Calculated properties

GGA-PBEsol run on HfTi2C3 in Immm finished: K_0 = 257 GPa
r²SCAN run on Ba2LaTaO6 in C2/m finished: K_0 = 132 GPa
DFT-LDA run on Ca2AgAl in Cmcm finished: K_0 = 47 GPa
r²SCAN run on NiGa15Si16O48 in P31m finished: K_0 = 154 GPa
r²SCAN run on LiNb8O10 in I41/amd finished: K_0 = 172 GPa
r²SCAN run on Y2InN in Cmcm finished: K_0 = 92 GPa
r2SCAN+rVV10 run on ZnBe4Te5 in I-4 finished: K_0 = 59 GPa
r²SCAN run on CoAsP in P21/c finished: K_0 = 158 GPa
r²SCAN run on DyPd2Sn in Fm-3m finished: K_0 = 121 GPa
r²SCAN run on Li2Zn2TeO6 in C2/m finished: K_0 = 90 GPa
r2SCAN+rVV10 run on In4AsSe3 in I4/mmm finished: K_0 = 66 GPa
r²SCAN run on Ca2Pd3Al in R-3m finished: K_0 = 93 GPa
r²SCAN run on Y4ZrN5 in C2/m finished: K_0 = 186 GPa
r²SCAN run on ilmenite-type potassium metaantimonate finished: K_0 = 77 GPa
r²SCAN run on NaTa2N3 in P-3m1 finished: K_0 = 176 GPa
r²SCAN run on BaNd2Cr2O7 in I4/mmm finished: K_0 = 171 GPa
r²SCAN run on La5B2N6 in C2/m finished: K_0 = 135 GPa
DFT-LDA run on Bi2InTe4 in R-3m finished: K_0 = 47 GPa
r2SCAN+rVV10 run on TaNb5C4 in C2/m finished: K_0 = 256 GPa
r²SCAN run on ZnGaON in Pmc21 finished: K_0 = 160 GPa
r2SCAN+rVV10 run on Li2Pb2S3 in R-3m finished: K_0 = 53 GPa
r2SCAN+rVV10 run on KLi3Al4Se6 in C2/m finished: K_0 = 33 GPa
r²SCAN run on WRh2Zn in P4/mmm finished: K_0 = 241 GPa
r2SCAN+rVV10 run on Cu7As in P-6m2 finished: K_0 = 153 GPa